Q: What does PBEsol give for Fe3Ge3Sc2Zr [Pnma]?
A: The cell volume per atom is 15 A^3/atom.